{"formula": "VSeTe", "case": "sheet", "xc": "r²SCAN+rVV10", "net magnetization [Bohr magnetons per atom]": 0.33}